Calculations on a Rh adatom on Hf(0001) with GGA-PBEsol yield a dTS(ad–Hf), shortest, lowest-barrier hop of 2.49 angstrom, a vertical distance above the clean surface's outermost atom at the saddle of the minimum-barrier hop of 1.78 angstrom and a magnitude of the adatom's Hirshfeld spin moment at the transition state of the lowest-barrier hop of 0.00 Bohr magnetons.